Compound	Symmetry	Case	Method	Remark	Result
silver indium selenide	R-3m, no. 166	-	HISS	-	average DOS within approximately ±0.4 eV of the Fermi level 0.052 states/eV per atom
BaRh2In5	-	(010) film, about 8 Å thick (on the ordered crystal's own axes), with Ga for the outermost In	PBEsol	-	work function φ 3.90 eV
Pd2BaGe(11-20) surface	P6_3/mmc, no. 194	4.4 Å thick film	vdW-DF3-opt1	doubtful: it includes the strain energy of another functional's geometry	specific surface energy 0.92 J/m^2
Ag3SnSe3	R-3	neutral Sn-on-Ag antisite, 28-atom cell, from the pure elements	r2SCAN+rVV10	doubtful: it includes the strain energy of another functional's geometry	formation enthalpy -0.43 eV
Zn2Pt4MgGe	P4/mmm, no. 123	Ni-for-Zn substitution (next to 4 Ge and 8 Pt), x_Ni = 12.5%	PBEsol	-	average DOS within approximately ±0.4 eV of the Fermi level 0.276 states/eV per atom
InPtRh2	P4/mmm, no. 123	neutral vacant Pt site, 32-site supercell, all Δμ = 0 relative to the elemental phases	r2SCAN+SOC	-	formation enthalpy 1.81 eV
YAlO3	Pnma	Ti substituting for Al, 1 in 8	r2SCAN	-	energy of substitution 0.94 eV
TaZrAlO6	P4_2nm, no. 102	-	PBEsol	-	hole effective mass (harmonic mean over directions) 1.962 m_0; G_Hill 110.4 GPa; Young's modulus (Voigt–Reuss–Hill average) 283.8 GPa; elastic tensor component C11 287.7 GPa; elastic tensor component C12 185.5 GPa
NbMo	Pm-3m	(110) surface, 6.8 Å film	PET-OMAD-S (machine-learned potential)	-	specific surface energy 2.73 J/m^2
C11b AlCr2	I4/mmm, no. 139	Lu-for-Cr substitution, 1 out of 18	r2SCAN	-	lattice constant a 2.984 Å; unit-cell edge length c 8.682 Å; mean dopant–neighbour distance over the 4 closest atoms 2.564 Å; change in cell volume per atom 4.330 %
Mg2CdZnS4	P3m1	neutral Mg interstitial, 48-atom cell	optPBE-vdW	-	theoretical largest energy gap near the Fermi level 1.132 eV; theoretical energy separation between the highest filled and lowest empty states 1.132 eV
HfZr2TaN4	P3m1	neutral Zr vacancy (site 2 of 2), 32-atom cell, from the pure elements	PBEsol	-	formation enthalpy 3.99 eV